W2MoReS8 (space group P-6m2), at 0.5 GPa by r2SCAN+D3(BJ) → change in volume -1.087 %
Ti2SrGeO6 (space group P4/mmm), under an applied pressure of 6 GPa by DFT (PBEsol) → change in volume -2.901 %